DFT results

## CuGa2AsTe2 (I-4m2)
a search for surface states (r²SCAN) results
remark: a narrow gap among heavy atoms, without spin-orbit coupling
theoretical reach of empty surface states into the gap: 0.00 eV
theoretical reach of filled surface states into the gap: 0.00 eV
theoretical part of the gap that surface states fill: 0.00 eV